With PBEsol, we obtain for Bi substituting for Te (4-fold site) in Ca2NiTe4O10Cl2 [P-1] (1 in 8) a substitutional energy of -0.05 eV. With r²SCAN-L, we obtain for Cl substituting for Se in Ag2HgGeS2Se2 [Fmm2] (1 in 8) (remark: doubtful: it includes the strain energy of another functional's geometry) a substitutional energy of -0.17 eV. Calculations on a cadmium-for-indium substitution in cubic Ag₇In [No. 225] (site fraction 1/4) with HSE06 (remark: doubtful) yield a substitutional energy of 0.08 eV. With r²SCAN+rVV10, we obtain for a tin-for-gallium substitution in tetragonal Y₂GaSi₂ [No. 127] (site fraction 1/6) a substitutional energy of 0.15 eV.